* zincblende GaN: DFT (LDA) (remark: doubtful: it includes the strain energy of another functional's geometry) energy difference ΔE with respect to the wurtzite phase 5.48 meV/atom